With r²SCAN, we obtain for BaAg3Si in I4mm a principal EFG component V<sub>zz</sub> at the Ba site of -4.28 ×10²¹ V/m², an EFG asymmetry parameter η at the Ba site of 0.00, a Ba quadrupolar coupling constant C<sub>Q</sub> (absolute value) of 24.4 MHz, a highest-frequency Ba NQR line of 12.2 MHz, a principal EFG component V<sub>zz</sub> at the Si site of 1.68 ×10²¹ V/m² and an EFG asymmetry parameter η at the Si site of 0.00.
With r²SCAN, we obtain for SrZr<sub>2</sub>F<sub>10</sub> in No. 15 a principal EFG component V<sub>zz</sub> at the Sr site of -3.44 ×10²¹ V/m², an EFG asymmetry parameter η at the Sr site of 0.31, a Sr quadrupolar coupling constant C<sub>Q</sub> (absolute value) of 25.4 MHz, a highest-frequency Sr NQR line of 4.20 MHz, a principal EFG component V<sub>zz</sub> at the Zr site of 4.70 ×10²¹ V/m² and an EFG asymmetry parameter η at the Zr site of 0.34.
Calculations on C<sub>13</sub>H<sub>14</sub>FNO<sub>6</sub> in No. 2 with r2SCAN+rVV10 yield a principal EFG component V<sub>zz</sub> at the N site of -2.29 ×10²¹ V/m², an EFG asymmetry parameter η at the N site of 0.20, a N quadrupolar coupling constant C<sub>Q</sub> (absolute value) of 1.13 MHz, a highest-frequency N NQR line of 0.903 MHz, a principal EFG component V<sub>zz</sub> at the F site of 30.1 ×10²¹ V/m² and an EFG asymmetry parameter η at the F site of 0.02.
Calculations on YTiSbO<sub>6</sub> in No. 149 with r²SCAN yield a principal EFG component V<sub>zz</sub> at the Y site of -1.67 ×10²¹ V/m², an EFG asymmetry parameter η at the Y site of 0.00, a principal EFG component V<sub>zz</sub> at the Ti site of 1.72 ×10²¹ V/m², an EFG asymmetry parameter η at the Ti site of 0.00, a Ti quadrupolar coupling constant C<sub>Q</sub> (absolute value) of 10.3 MHz and a highest-frequency Ti NQR line of 2.21 MHz.
Calculations on SrLaMgTaO<sub>6</sub> in No. 216 with r²SCAN yield a principal EFG component V<sub>zz</sub> at the Sr site of 0.00 ×10²¹ V/m², a principal EFG component V<sub>zz</sub> at the La site of 0.00 ×10²¹ V/m², a principal EFG component V<sub>zz</sub> at the Mg site of 0.00 ×10²¹ V/m², a principal EFG component V<sub>zz</sub> at the Ta site of 0.00 ×10²¹ V/m², a principal EFG component V<sub>zz</sub> at the O site of 2.81 ×10²¹ V/m² and an EFG asymmetry parameter η at the O site of 0.46.
With r2SCAN+U, we obtain for Fe<sub>3</sub>O(TeO<sub>3</sub>)<sub>3</sub>Cl in No. 14 a principal EFG component V<sub>zz</sub> at the Cl site of -5.52 ×10²¹ V/m², an EFG asymmetry parameter η at the Cl site of 1, a Cl quadrupolar coupling constant C<sub>Q</sub> (absolute value) of 10.9 MHz and a highest-frequency Cl NQR line of 6.29 MHz.
Calculations on ZrZn2Al5 in I4/mmm with r²SCAN yield a principal EFG component V<sub>zz</sub> at the Zr site of -0.90 ×10²¹ V/m², an EFG asymmetry parameter η at the Zr site of 0.00, a Zr quadrupolar coupling constant C<sub>Q</sub> (absolute value) of 3.85 MHz, a highest-frequency Zr NQR line of 1.15 MHz, a principal EFG component V<sub>zz</sub> at the Zn site of -1.04 ×10²¹ V/m² and an EFG asymmetry parameter η at the Zn site of 0.00.
Calculations on LiIrTl2H6 in P-3m1 with r²SCAN yield a principal EFG component V<sub>zz</sub> at the Li site of -0.32 ×10²¹ V/m², an EFG asymmetry parameter η at the Li site of 0.00, a Li quadrupolar coupling constant C<sub>Q</sub> (absolute value) of 0.307 MHz, a highest-frequency Li NQR line of 0.154 MHz, a principal EFG component V<sub>zz</sub> at the Tl site of 9.66 ×10²¹ V/m² and an EFG asymmetry parameter η at the Tl site of 0.00.
With r²SCAN, we obtain for NaBaBS3 in C2/m a principal EFG component V<sub>zz</sub> at the Ba site of 4.23 ×10²¹ V/m², an EFG asymmetry parameter η at the Ba site of 0.14, a Ba quadrupolar coupling constant C<sub>Q</sub> (absolute value) of 24.1 MHz, a highest-frequency Ba NQR line of 12.1 MHz, a principal EFG component V<sub>zz</sub> at the B site of 2.40 ×10²¹ V/m² and an EFG asymmetry parameter η at the B site of 0.02.
Calculations on La<sub>2</sub>ScAl<sub>3</sub> in No. 166 with r²SCAN yield a principal EFG component V<sub>zz</sub> at the La site of 10.0 ×10²¹ V/m², an EFG asymmetry parameter η at the La site of 0.00, a La quadrupolar coupling constant C<sub>Q</sub> (absolute value) of 49.9 MHz, a highest-frequency La NQR line of 10.7 MHz, a principal EFG component V<sub>zz</sub> at the Sc site of -1.41 ×10²¹ V/m² and an EFG asymmetry parameter η at the Sc site of 0.00.
Calculations on Fe<sub>13</sub>Co<sub>2</sub> in No. 12 with r²SCAN yield a principal EFG component V<sub>zz</sub> at the Co site of 0.20 ×10²¹ V/m², an EFG asymmetry parameter η at the Co site of 0.94, a Co quadrupolar coupling constant C<sub>Q</sub> (absolute value) of 2.00 MHz and a highest-frequency Co NQR line of 0.387 MHz.
With r²SCAN, we obtain for K<sub>4</sub>In<sub>2</sub>Si<sub>8</sub>O<sub>21</sub> in No. 14 a principal EFG component V<sub>zz</sub> at the In site of 11.1 ×10²¹ V/m², an EFG asymmetry parameter η at the In site of 0.11, an In quadrupolar coupling constant C<sub>Q</sub> (absolute value) of 208 MHz and a highest-frequency In NQR line of 34.6 MHz.